* inward hopping of C at the Al termination of Al3Ta(110), 1.4 C/nm², most stable site at depth ≤ 2.15 Å → most stable site at 2.15–5 Å depth: rev-vdW-DF2 + harmonic transition-state theory (remark: not checked against measurements; a whole plane shifted sideways, so it may depend on the slab's size; a lower route may have been missed) log10 k (k in s⁻¹) at 200 °C -13.2, log10 k (k in s⁻¹) at 300 °C -8.6, log10 k (k in s⁻¹) at 400 °C -5.4
* gold in No. 225, Os(Au): RPBE on r²SCAN geometries (remark: not checked against measurements; a moment differs between the k-meshes) heat of solution of Os from bulk osmium 2.48 eV
* amorphous InGaZnO_x (In/Ga/Zn molar ratio 2/1/3), O atom (neighbours Zn at 1.88 Å (which has 4 O), Zn at 1.90 Å (4 O), In at 2.15 Å (5 O); 3.49 Å from the defect) at an O vacancy holding one H (charge -1; as H on metal; the missing O was bonded to 3 In and 1 Zn; nearest metals In at 2.0 Å, Zn at 2.4 Å, In at 2.4 Å, In at 2.5 Å and Zn at 2.9 Å): DFT (r2SCAN) (remark: not checked against measurements; a learned potential made the glass; metals trap two of the electrons, and in HSE06 such forms are almost never as stable as charge +1; includes a lasting rearrangement of the glass; without the cell's charged background, about 0.2 eV higher per unit of positive charge; with the core hole its sign may differ) initial-state oxygen 1s core-electron binding energy minus its mean value in the film without defects -0.38 eV, initial-state O 1s core-level binding energy shift relative to the same atom in the defect-free structure -0.68 eV
* interstitial H near the interface of pseudomorphic Ge on Si(001), 0.0 Å into the Si from interface 1, bonded to 1 Ge + 1 Si at charge +1, bonded to 1 Si at charge -1: TASK (remark: one site in one model; a metastable level in HSE06; the same calculation in HSE06 missed its lab check) ε(+1/0) − E_VBM, Ge 0.01 eV
* Si dangling bond (backed by two Si and one O) near the interface of SiO2 on Si(001) under 1.5% biaxial compression, 0.7 Å into the Si from interface 2, total charge 0, reaction: Si• + H2 → Si-H + H: r²SCAN+rVV10 (remark: one path at one site in one model; the released atom ends up bonded, not free; the same calculation in HSE06 missed its lab check) forward energy barrier 0.39 eV, backward barrier 0.41 eV, ΔE_rxn -0.02 eV
* amorphous InGaZnO_x (In/Ga/Zn molar ratio 1/3/6), Zn atom (bonded to 5 O; 2.69 Å from the defect) at an O vacancy holding two H (charge +2; as one H on metal and a hydroxyl; the missing O was bonded to 3 In and 1 Zn; nearest metals In at 2.2 Å, In at 2.4 Å, Zn at 2.5 Å, In at 3.1 Å and In at 3.2 Å): LAK on r²SCAN geometries (remark: such values missed their lab check; a learned potential made the glass) ⁶⁷Zn quadrupole coupling C_Q (eQV_zz/h) 17.7 MHz
* amorphous GeS2, reaction Ge-S + HCl → Ge-Cl + H-S of one molecule with one Ge-S bond, at one 2.34 Å bond picked for a low transition state, with the attacked Ge bonded to 2 S, and the leaving S to 2 Ge at an angle of 83° to the bond: PBE0-D3(BJ) on r²SCAN+rVV10 geometries (remark: the same calculation in r2SCAN+rVV10 missed its lab check on reaction energies; a learned potential made the glass) ΔE_rxn (vs. free molecule + empty glass, negative = favourable) -0.69 eV
* gas-phase reaction CH2CCHNH2 → CH2CCH + NH2: ωB97M-V//PBE0-D3(BJ) (remark: not checked against measurements) heat of reaction, ΔH, at 298 K 328.5 kJ/mol
* amorphous InGaZnO4 with 6.9 OH per nm², band of the O-H stretch of hydrogen-bonded OH bonded to Ga and In (the lower in wavenumber of 2 such; one mode per cell) at the reacting site after the step O-H* + MoO2Cl2 → O-MoO2Cl* + HCl, 1.2 nm² cell: DFT (PBEsol) (remark: such values missed their lab check in r2SCAN+rVV10; one small patch, and a learned potential made the glass; the product may have lower forms) vibrational frequency in the harmonic approximation 3016 cm^-1
* SiO2 on polar GaN surfaces, O atom (bonded to 1 Si at 1.60 Å and 1 Ga at 1.80 Å with an angle of 119°; 5.8 Å from the defect's centre; 1.1 Å into the amorphous SiO2 from the interface at the Ga face (0001) of GaN) at an O vacancy with added H (charge +1; 0.9 Å into the amorphous SiO2 from the interface at the Ga face (0001) of GaN) in a stack: r²SCAN ΔSCF on HSE06 geometries (remark: atoms' shifts narrowly missed their lab check; one small model of the interface) O 1s BE shift (reference: mean peak position inside the amorphous SiO2, defect absent) -1.21 eV
* 4 layers of GaSe stacked AbbA BccB CbbC BccB (anion sites in capitals), atomic planes listed from the bottom, A/B/C for anions and a/b/c for cations: rev-vdW-DF2 with spin-orbit coupling (remark: not checked against measurements) E_VBM − E_vac (top-side vacuum, k at 0.11 of Γ→K) -5.427 eV, wavefunction weight on layer 1 from the bottom at the valence band edge Ev 15 %, wavefunction weight on layer 2 from the bottom at the valence band edge Ev 36 %, wavefunction weight on layer 3 from the bottom at the valence band edge Ev 34 %, wavefunction weight on layer 4 from the bottom at the valence band edge Ev 15 %, Γ-valley conduction band edge Ec relative to the vacuum level on the upper side -4.403 eV
* hydroxyl-covered α-Al2O3(1-102) with terminal OH at 4.1/nm² and bridge-bonded OH at 4.1/nm², gain peak (mostly the O-H stretch of weakly hydrogen-bonded OH bonded to Al) in the infrared difference spectrum (after less before, reacting groups only, field normal to the surface, 20 cm-1 line width) of the step O-H* + HfCl4 → O-HfCl3* + HCl, 1.2 nm² surface cell: r²SCAN+rVV10 (remark: such values missed their lab check in r2SCAN+rVV10; the product may have lower forms) vibrational frequency in the harmonic approximation 3833 cm^-1
* hydroxylated monoclinic HfO2(-111), with 2.3 terminal OH and 2.3 bridging OH per nm², band of the bend of OH bonded to two Hf (mixed with the bend of CH bonded to two C and Hf; one mode per cell) at the reacting site after the step O-H* + HfCp2Cl2 → O-Hf(C5H5)2Cl* + HCl, 1.3 nm² cell: r²SCAN+rVV10 (remark: not checked against measurements; the product may have lower forms) out-of-plane IR intensity per cell 1.5 km/mol
* Nb_i in amorphous W39Si23N38, geometry-optimized from the largest cavities, site average: DFT (r2SCAN) (remark: not checked against measurements; a learned potential made the glass; the glass settled further at some sites; an estimate, as the glass settled further at some sites) incorporation energy with respect to bulk Nb -0.97 eV
* MoS2 monolayer after addition of F at an areal density of 2.9 per square nanometre, recoil ejection of MoF3S from the surface, one run with MoF3S recoiling as a unit at an initial 2.295 eV along the outward normal, bound to the surface by 1 Mo–S bond, its Mo starting 1.57 Å below the uppermost atom, 1.40 nm² supercell at 0 K: r²SCAN molecular dynamics outward normal displacement Δz of MoF3S at 37.46 fs 0.540 angstrom, outward normal displacement Δz of MoF3S at 83.23 fs 1.03 angstrom, outward normal displacement Δz of MoF3S at 158.42 fs 1.51 angstrom
* Cl-on-Ni substitution at the coincidence heterointerface of Pnma NiSi(010) and bilayer graphene (BLG), lowest-energy site, 1.13 nm² per solute atom, 4:21 surface-cell supercell match, 12.6° in-plane twist, strain of 2.4% and 1% applied to graphene: r²SCAN+rVV10 (remark: an idealized interface, with no sites tried inside the graphene) shortest Cl-Si distance from the solute 2.22 angstrom, shortest Cl-Ni distance from the solute 2.25 angstrom, shortest Cl-C distance from the solute 2.93 angstrom, Bader charge of the chlorine solute -0.72 e, Voronoi volume of the Cl solute 22.3 Å3